amorphous TiSi2O6, one CO molecule, at one cell's lowest site, centred 3.12 Å from the nearest atom of the undisturbed glass, closest contact C to Ti 2.44 Å, at rest | r²SCAN+rVV10 (remark: a learned potential made the glass) | guest harm. vib. freq. (highest, glass fixed): 2210 cm^-1 | 2nd highest harmonic vibrational wavenumber of the guest in the rigid glass: 300 cm^-1 | 3rd highest harmonic frequency from the guest-only partial Hessian: 280 cm^-1 | ω_harm of the guest (4th highest mode, fixed host): 160 cm^-1 | ω_harm of the guest (5th highest mode, fixed host): 70 cm^-1 | ω_harm of the guest (6th highest mode, fixed host): 50 cm^-1
MgSiO3 glass, one Ar atom, at one cell's bottleneck, in a ring of 2 Mg, 4 Si and 6 O atoms, centred 1.75 Å from the nearest atom of the undisturbed glass, closest contact Ar to O 2.41 Å, at the transition state | r²SCAN+rVV10 (remark: a learned potential made the glass) | guest harm. vib. freq. (highest, glass fixed): 350 cm^-1 | 2nd highest harmonic vibrational wavenumber of the guest in the rigid glass: 180 cm^-1
boron-doped amorphous silica (4 B per 15 Si, Si30B8O72 supercell), one H2O molecule, at one cell's bottleneck, in a ring of 6 Si, 4 B and 10 O atoms, centred 1.55 Å from the nearest atom of the undisturbed glass, closest contact H to O 1.86 Å, at the transition state | r²SCAN+rVV10 (remark: the glass is a bond-switching model; a lower path may be missing) | guest harm. vib. freq. (highest, glass fixed): 3780 cm^-1 | 2nd highest harmonic vibrational wavenumber of the guest in the rigid glass: 3670 cm^-1 | 3rd highest harmonic frequency from the guest-only partial Hessian: 1620 cm^-1 | ω_harm of the guest (4th highest mode, fixed host): 610 cm^-1 | ω_harm of the guest (5th highest mode, fixed host): 420 cm^-1 | ω_harm of the guest (6th highest mode, fixed host): 310 cm^-1
ZrSiO4 glass, one Ne atom, at one cell's bottleneck, in a ring of 5 Zr and 5 O atoms, centred 1.6 Å from the nearest atom of the undisturbed glass, closest contact Ne to O 2.31 Å, at the transition state | r²SCAN+rVV10 (remark: a learned potential made the glass; bonds of the glass change) | guest harm. vib. freq. (highest, glass fixed): 310 cm^-1 | 2nd highest harmonic vibrational wavenumber of the guest in the rigid glass: 170 cm^-1
Y2Si2O7 glass, one Ar atom, at one cell's bottleneck, in a ring of 3 Y, 2 Si and 5 O atoms, centred 1.37 Å from the nearest atom of the undisturbed glass, closest contact Ar to O 2.49 Å, at the transition state | r²SCAN+rVV10 (remark: a learned potential made the glass; bonds of the glass change) | guest harm. vib. freq. (highest, glass fixed): 310 cm^-1 | 2nd highest harmonic vibrational wavenumber of the guest in the rigid glass: 230 cm^-1